Computed values

PBEsol gives Fe replacing Ag (Fe$_{Ag}$) in AgAlS$_{2}$ (P3m1) (site fraction 1/9) a calculated occupied-unoccupied gap of 0.110 eV.

r2SCAN predicts that Cd replacing Al (Cd$_{Al}$) in AgAlO$_{2}$ (Pna2$_{1}$) (site fraction 1/8) has a calculated occupied-unoccupied gap of 0.000 eV.